Crystal & Space group & System & Method & Remark & Result \\
\hline
ZnCa$_3$Ge$_5$O$_{14}$ & P321, No. 150 & free holes & HSE06 + SOC & The holes are so heavy that they may hop rather than move in bands, which the calculation assumes & Seebeck coefficient at 600 K (doping 1e+18 per cm³) 805 μV/K; Seebeck coefficient at 600 K (doping 1e+19 per cm³) 606 μV/K; Seebeck coefficient at 600 K (doping 1e+20 per cm³) 408 μV/K; Seebeck coefficient at 600 K (doping 1e+21 per cm³) 204 μV/K \\
Li13P4N10Br3 & Fm-3m & - & DFT (r2SCAN) & has imaginary modes; without LO-TO splitting & highest zone-center phonon 1162 cm⁻¹ \\
HfTa(PO4)3 & R3c & - & DFT (r2SCAN) & signs depend on the cell's orientation & piezoelectric stress coefficient (e15) -0.01 C/m²; piezoelectric stress coefficient (e22) 0.05 C/m²; piezoelectric stress coefficient (e31) 0.07 C/m²; piezoelectric stress coefficient (e33) -0.02 C/m² \\
Hf$_2$Ge & I4/mcm, No. 140 & - & DFT (r2SCAN) & - & rms displacement along one axis at 0 K (Hf) 0.029 Å; rms displacement along one axis at 0 K (Ge) 0.036 Å \\